Simulation summary

Formula & Space group & Case & Theory & Remark & Result \\
\hline
SnAgNb$_{4}$C$_{2}$ & P$\bar{6}$m2 & neutral Sn interstitial (Sn$_\text{i}$), 32-atom cell, from the pure elements & HSE & doubtful: it includes the strain energy of another functional's geometry & formation energy -0.11 eV \\
Y5PtZn4 & P4/mmm & - & r²SCAN & - & DOS within ~0.2 eV of E$_{F}$ 0.753 states/eV per atom \\
AlRuBa$_{2}$O$_{6}$ & Fm$\bar{3}$m & - & r2SCAN+D3(BJ) & not the ground state & heat of formation -2.58 eV per atom \\
Ag$_{3}$Pd$_{2}$Mg$_{4}$ & P$\bar{3}$m1 & - & rev-vdW-DF2 & - & DOS within ~0.4 eV of E$_{F}$ 0.338 states/eV per atom \\
GaIn$_{5}$As$_{3}$Sb$_{3}$ & Cm & neutral vacancy on the In sublattice (VIn) (site 4 of 5), 36-atom cell, from the pure elements & HSE & doubtful: it includes the strain energy of another functional's geometry & formation energy 3.16 eV \\
PdCaAs$_{2}$ & P2$_{1}$/m & neutral interstitial He (He$_\text{i}$), 32-atom cell & GGA-PBEsol & - & DOS within ~0.4 eV of E$_{F}$ 0.348 states/eV per atom \\
NiCo$_{5}$Mn$_{4}$ & P4/mmm & - & r2SCAN+rVV10 & - & DOS within ~0.4 eV of E$_{F}$ 0.822 states/eV per atom; spin polarization near E$_{F}$ 14.32 %; largest atomic spin magnetic moment 3.273 μB \\
Y$_{8}$C$_{3}$NSe$_{4}$ & R$\bar{3}$m & Te dopant on a Se site (TeSe) (site 1 of 2), 1 in 8 & GGA-PBEsol & - & substitution energy E$_{sub}$ 1.50 eV \\
Al$_{2}$Ca$_{3}$Si$_{2}$ & Immm & (010) surface, 11.1 Å film & optPBE-vdW & - & computed energy gap 0.00 eV \\
Bi$_{4}$Pd$_{3}$CaBa$_{2}$ & P$\bar{4}$m2 & neutral Pd-on-Bi antisite (PdBi) (site 2 of 3), 30-atom cell & r²SCAN & - & DOS within ~0.4 eV of E$_{F}$ 0.488 states/eV per atom \\
TlNa$_{2}$PS$_{4}$ & I$\bar{4}$2m & (100) surface, 3.5 Å film & GGA-PBEsol & - & surface formation energy 0.30 J/m2 \\
V$_{5}$Se$_{4}$ & I4/m & Lu dopant on a vanadium site (Lu$_\text{V}$) (12-fold site), 1 in 15 & r2SCAN+SOC & - & DOS within ~0.4 eV of E$_{F}$ 0.721 states/eV per atom \\